DFT results

Rb2TlPO4 (Imm2)
functional: DFT (PBEsol)
lowest optical phonon at the zone centre (negative if imaginary): 27.38 cm⁻¹
mean electronic relative permittivity: 3.256
long-wavelength refractive index (mean over directions): 1.804

LiRuBr6 (R-3)
functional: hybrid DFT (HSE06)
remark: not the ground state
lowest optical phonon at the zone centre (negative if imaginary): -56.65 cm⁻¹

Zn2Cd4SeTe5 (P3m1), -1.5% biaxial strain in the (0001) plane
functional: DFT (r2SCAN)
lowest optical phonon at the zone centre (negative if imaginary): 19.99 cm⁻¹

ordered AgTa0.5Nb2.5O8 (P1)
functional: DFT (r2SCAN)
lowest optical phonon at the zone centre (negative if imaginary): 58.72 cm⁻¹
mean electronic relative permittivity: 5.708
long-wavelength refractive index (mean over directions): 2.389

calcium orthogermanate (Pbam), lattice parameters set to Ca2SnO4 values
functional: DFT (r2SCAN)
lowest optical phonon at the zone centre (negative if imaginary): -172.9 cm⁻¹
mean electronic relative permittivity: 3.758
long-wavelength refractive index (mean over directions): 1.939

AlB2-type ScB2 (P6/mmm), +3% uniaxial strain along [0001]
functional: DFT (PBEsol)
lowest optical phonon at the zone centre (negative if imaginary): 400.4 cm⁻¹

InAlTe2 (C2/m)
functional: DFT (PBEsol)
lowest optical phonon at the zone centre (negative if imaginary): -35.08 cm⁻¹

Nb2Pd (Fmmm), (100)-plane biaxial strain: -0.5%
functional: PET-MAD-S 1.6 (machine-learned potential)
lowest optical phonon at the zone centre (negative if imaginary): 82.63 cm⁻¹

YNi3Si2 (Cmmm)
functional: PET-OMat-S (machine-learned potential)
lowest optical phonon at the zone centre (negative if imaginary): 126.8 cm⁻¹

WVC2 (Pmm2)
functional: DFT (PBEsol)
lowest optical phonon at the zone centre (negative if imaginary): 212.0 cm⁻¹

GaBAs2 (P-4m2), external pressure of 9 GPa
functional: DFT (PBEsol)
lowest optical phonon at the zone centre (negative if imaginary): 94.43 cm⁻¹
lattice thermal conductivity across the c axis at 300 K: 66.72 W/(m K)

ScAuS2 (R3m)
functional: MACE-MPA-0 (machine-learned potential)
lowest optical phonon at the zone centre (negative if imaginary): 20.51 cm⁻¹